DFT results

[BEEF-vdW] Mg₂Ga₂S₅ (P3̄m1), biaxial ε∥ = +1%, (0001) plane: strain energy per atom = 1.587 meV per atom, average in-plane stress (σxx + σyy)/2 (tensile > 0) = 1.314 GPa
[PET-OMat-S (machine-learned potential)] Co₃CuAl₄ (P2/m), uniaxial [001] strain of +1.2%: strain energy per atom = 1.130 meV per atom, σ_uniaxial (tensile > 0) = 2.491 GPa